{"formula": "post-reactive complex for Ti(CH₃)Cl₃ + Al(C₂H₅)₃ → Ti(C₂H₅)(CH₃)Cl₂ + Al(C₂H₅)₂Cl (ligand exchange, gas phase)", "case": "singlet spin state", "xc": "ωB97X-D3(BJ)", "Al-Cl distance (bond that the reaction forms) [Å]": 2.27, "Al-Cl Mayer bond order (bond that the reaction forms)": 0.63}
{"formula": "reactant complex of the gas-phase ligand exchange Ti(N(CH3)2)2Cl2 + Al(CH3)3 → Ti(N(CH3)2)2(CH3)Cl + Al(CH3)2Cl", "case": "singlet spin state", "xc": "ωB97X-D3(BJ)", "Al-Cl distance (bond that the reaction forms) [Å]": 4.47, "Al-Cl Mayer bond order (bond that the reaction forms)": 0.00}
{"formula": "the reactant complex of the gas-phase ligand exchange NiCl2 + Al(C2H5)3 → Ni(C2H5)Cl + Al(C2H5)2Cl", "case": "triplet", "xc": "ωB97X-D3(BJ)", "Al-Cl distance (bond that the reaction forms) [Å]": 2.30, "Al-Cl Mayer bond order (bond that the reaction forms)": 0.63}
{"formula": "post-reactive complex for PtHCl(CO)₂ + AlH₃ → PtH₂(CO)₂ + AlH₂Cl (ligand exchange, gas phase)", "case": "singlet spin state", "xc": "ωB97X-D3(BJ)", "Al-Cl distance (bond that the reaction forms) [Å]": 2.11, "Al-Cl Mayer bond order (bond that the reaction forms)": 1.13}
{"formula": "gas-phase reaction Al(CH3CH(CH3)O)(CH3)2 + SiCl(OSiH3)3 → Al(CH3CH(CH3)O)(CH3)Cl + Si(CH3)(OSiH3)3", "case": "second reactant: a molecular model of a chloride; surface modeled: silica", "xc": "ωB97X-D3(BJ)", "Al-Cl distance (new bond in the first product) [Å]": 2.11, "Al-Cl Mayer bond order (new bond in the first product)": 1.14, "Hirshfeld charge on the Al in the first product [e]": 0.60, "Si-C distance (new bond in the second product) [Å]": 1.84, "Si-C Mayer bond order (new bond in the second product)": 1.22, "Hirshfeld charge on the Si at the reaction site in the second product [e]": 0.57}